Calculated properties

[CCSD(T)//ωB97X-D3(BJ)] the gas-phase dissociation SnEt2Cl2 → SnEtCl2 + C2H5 (remark: not checked against measurements): bond strength (BDE, 0 K) = 2.78 eV